Calculated properties

With PBEsol, we obtain for neutral interstitial H (H_i) in calcium fluoride (CaF2) in Pnma (calculated in a cell of 24 atoms) a theoretical gap between filled and empty levels of 1.988 eV. Calculations on Br on the Te site (Br_Te) in Ag3TaSe2Te2 in Cmm2 (1 out of 8) with LC-ωPBE yield a theoretical gap between filled and empty levels of 6.225 eV, a net spin moment of the cell of 1 μB and a largest spin moment on one atom of 0.612 μB. With HSE06, we obtain for As on the N site (As_N) (site 6 of 7) in scandium indium gallium nitride (Sc3In2Ga2N7) in R3m (14.3% As substitution) a theoretical gap between filled and empty levels of 0.000 eV. With vdW-DF-C09, we obtain for a neutral Al vacancy (V_Al) (next to 4 Sb) in Ga5Al2As2Sb5 in P1 (calculated in a cell of 28 atoms) a theoretical gap between filled and empty levels of 0.000 eV. With r2SCAN0, we obtain for a neutral Y antisite on the Ru site (Y_Ru) (site 1 of 2) in yttrium ruthenium oxide (Y3RuO6) in R-3 (calculated in a cell of 40 atoms) a theoretical gap between filled and empty levels of 0.000 eV, a net spin moment of the cell of 3 μB and a largest spin moment on one atom of 1.285 μB. Calculations on neutral interstitial Kr (Kr_i) in weberite Na2NiFeF7 (calculated in a cell of 44 atoms) with PBEsol (remark: not the ground state) yield a theoretical gap between filled and empty levels of 0.122 eV. With HSE06, we obtain for Ta on the Cu site (Ta_Cu) in delafossite CuAlO2 in R-3m (25% Ta substitution) a theoretical gap between filled and empty levels of 0.000 eV, a net spin moment of the cell of 1.997 μB and a largest spin moment on one atom of 1.085 μB. With HSE06, we obtain for Au on the Ni site (Au_Ni) (site 2 of 3) in barium nickel oxide (Ba6Ni5O15) in R32 (1 out of 5) a theoretical gap between filled and empty levels of 1.655 eV, a net spin moment of the cell of 3 μB and a largest spin moment on one atom of 1.691 μB. With PBEsol, we obtain for In3Ga3N2As4 in Cm a theoretical gap between filled and empty levels of 0.000 eV. With PBEsol, we obtain for a 2D slab of tantalum selenide (TaSe2) a theoretical gap between filled and empty levels of 0.000 eV. Calculations on Ga on the Sn site (Ga_Sn) (site 1 of 5) in Sn5Ge2Si5 in P1 (1 out of 10) with revTPSS yield a theoretical gap between filled and empty levels of 0.000 eV. With HSE06, we obtain for As substituting for N in In6NP5 in P3m1 (1 in 4) a theoretical gap between filled and empty levels of 0.164 eV. Calculations on Ga on the Hg site (Ga_Hg) (site 2 of 2) in cadmium mercury selenide (CdHg2Se3) in Cc (1 out of 12) with r2SCAN yield a theoretical gap between filled and empty levels of 0.000 eV. Calculations on a neutral Y vacancy (V_Y) in lanthanum yttrium sulfide (La5Y3S8) in R-3m (calculated in a cell of 32 atoms) with PBEsol yield a theoretical gap between filled and empty levels of 0.000 eV. With r2SCAN+D3(BJ), we obtain for Bi substituting for Se (site 2 of 2) in Sn2S3Se in P3m1 (25% Bi) a theoretical gap between filled and empty levels of 0.000 eV. With HSE06, we obtain for a neutral Ga vacancy (V_Ga) (next to 1 As and 3 Sb) in In5Ga2AsSb6 in Cm (calculated in a cell of 42 atoms) a theoretical gap between filled and empty levels of 0.000 eV. Calculations on neutral interstitial He (He_i) in RbGeVCl6 in P312 (calculated in a cell of 27 atoms) with HSEsol yield a theoretical gap between filled and empty levels of 1.553 eV, a net spin moment of the cell of 6 μB and a largest spin moment on one atom of 1.861 μB. Calculations on a neutral Se interstitial (Se_i) in silver mercury indium selenide (AgHg2InSe4) in I-42m (calculated in a cell of 32 atoms) with LDA yield a theoretical gap between filled and empty levels of 0.050 eV. With LDA, we obtain for a neutral Pb antisite on the S site (Pb_S) in Pb6S2SeTe3 in C2/m (calculated in a cell of 36 atoms) a theoretical gap between filled and empty levels of 0.000 eV. Calculations on Ca on the Mg site (Ca_Mg) in magnesium gold copper oxide (MgAuCuO4) in Imma (1 out of 4) with HSE06 yield a theoretical gap between filled and empty levels of 1.517 eV. With rMS-RPBEl, we obtain for Hg4Se3Te in Pmn21 a theoretical gap between filled and empty levels of 0.000 eV. With PBEsol, we obtain for a neutral Ge antisite on the Sn site (Ge_Sn) (next to 3 Ge and 1 Sn) in SnSiGe2 in Pm (calculated in a cell of 32 atoms) a theoretical gap between filled and empty levels of 0.000 eV. With DD-r2SCANH, we obtain for Mn on the Mo site (Mn_Mo) (site 2 of 2) in β-MgMoO4 in C2/m (1 out of 4) a theoretical gap between filled and empty levels of 3.656 eV, a net spin moment of the cell of 1 μB and a largest spin moment on one atom of 1.360 μB. Calculations on Al substituting for Ge (site 2 of 7) in Ge7SSe3Te3 in Cm (1 in 28) with PBEsol yield a theoretical gap between filled and empty levels of 0.000 eV and a theoretical widest gap near the Fermi level of 0.321 eV.